DFT results

* Sr2NiPdN (space group P4/mmm): r²SCAN electrons per atom (filled shells, Ni 3d) 8.7, band centre from the Fermi level (filled shells, Ni 3d) -2.22 eV, electrons per atom (filled shells, Pd 4d) 9.7, band centre from the Fermi level (filled shells, Pd 4d) -2.24 eV, electrons per atom (filled shells, N 2p) 4.5, band centre from the Fermi level (filled shells, N 2p) -3.96 eV
* cubic Cu$_{3}$K$_{4}$CsF$_{12}$ (space group Im-3): r²SCAN electrons per atom (filled shells, Cs 5p) 5.9, band centre from the Fermi level (filled shells, Cs 5p) -7.22 eV, electrons per atom (filled shells, K 3p) 6.0, band centre from the Fermi level (filled shells, K 3p) -11.13 eV, electrons per atom (filled shells, Cu 3d) 8.9, band centre from the Fermi level (filled shells, Cu 3d) -2.29 eV